Computed values

Cu<sub>2</sub>InAlSe<sub>2</sub>S<sub>2</sub> in P1, at 300 K
functional: r2SCAN
median free path (heat carriers): 140 nm
median speed (heat carriers): 2.4 km/s
median lifetime (heat carriers): 52 ps

hexagonal gallium(II) telluride, at 300 K
functional: r2SCAN+rVV10
median free path (heat carriers): 120 nm
median speed (heat carriers): 1.8 km/s
median lifetime (heat carriers): 53 ps

NiRhTaO<sub>6</sub> in P4<sub>2</sub>nm, at 600 K
functional: r2SCAN+U
median free path (heat carriers): 29 nm
median speed (heat carriers): 3.3 km/s
median lifetime (heat carriers): 7.0 ps

beta-tungsten, at 600 K
functional: r2SCAN
median free path (heat carriers): 56 nm
median speed (heat carriers): 2.3 km/s
median lifetime (heat carriers): 24 ps

AlCr<sub>3</sub>VS<sub>8</sub> in R3m, at 600 K
functional: r2SCAN
median free path (heat carriers): 38 nm
median speed (heat carriers): 3.3 km/s
median lifetime (heat carriers): 10 ps

CoMn<sub>4</sub>O<sub>8</sub> in C2/m, at 600 K
functional: r2SCAN+U
median free path (heat carriers): 11 nm
median speed (heat carriers): 3.8 km/s
median lifetime (heat carriers): 2.4 ps

strontium zinc tungstate in P2<sub>1</sub>/c, at 300 K
functional: r2SCAN
median free path (heat carriers): 8.4 nm
median speed (heat carriers): 2.4 km/s
median lifetime (heat carriers): 3.7 ps

Sr<sub>3</sub>Te<sub>2</sub>Se in P-3m1, at 600 K
functional: r2SCAN+rVV10
median free path (heat carriers): 13 nm
median speed (heat carriers): 1.9 km/s
median lifetime (heat carriers): 6.6 ps

NaTiO(AsO<sub>4</sub>) in P2<sub>1</sub>/c, at 300 K
functional: r2SCAN
median free path (heat carriers): 13 nm
median speed (heat carriers): 3.2 km/s
median lifetime (heat carriers): 3.3 ps

Th<sub>3</sub>Bi<sub>4</sub> in I-43d, at 300 K
functional: r2SCAN+rVV10
median free path (heat carriers): 20 nm
median speed (heat carriers): 1.6 km/s
median lifetime (heat carriers): 15 ps

Nb<sub>3</sub>Te<sub>4</sub> in P6<sub>3</sub>/m, at 300 K
functional: r2SCAN+rVV10
median free path (heat carriers): 37 nm
median speed (heat carriers): 2.0 km/s
median lifetime (heat carriers): 19 ps

half-Heusler ScPdBi in F-43m, at 300 K
functional: r2SCAN
median free path (heat carriers): 77 nm
median speed (heat carriers): 2.0 km/s
median lifetime (heat carriers): 34 ps

AgCu<sub>2</sub>PSe<sub>4</sub> in I-42m, at 300 K
functional: r2SCAN
median free path (heat carriers): 4.1 nm
median speed (heat carriers): 1.4 km/s
median lifetime (heat carriers): 2.8 ps

Ba<sub>6</sub>Sc<sub>2</sub>W<sub>3</sub>O<sub>18</sub> in R-3m, at 600 K
functional: r2SCAN
median free path (heat carriers): 13 nm
median speed (heat carriers): 2.6 km/s
median lifetime (heat carriers): 4.8 ps

LaFeN2 in P3121, at 600 K
functional: r2SCAN
median free path (heat carriers): 40 nm
median speed (heat carriers): 3.0 km/s
median lifetime (heat carriers): 13 ps

ordered Hg<sub>0.5</sub>Zn<sub>0.5</sub>S in P-4m2, at 300 K
functional: r2SCAN
median free path (heat carriers): 10 nm
median speed (heat carriers): 1.9 km/s
median lifetime (heat carriers): 5.2 ps